With r2SCAN, we obtain for interstitial N in Pr12Ni5Tl (Immm) (remark: 4f moments left out) a change in total magnetization of the cell upon insertion of one N atom of 0.00 μ_B.

With r2SCAN, we obtain for N_i in Y3Ni2Si3 (Cmcm, #63) a change in total magnetization of the cell upon insertion of one N atom of 0.00 μ_B.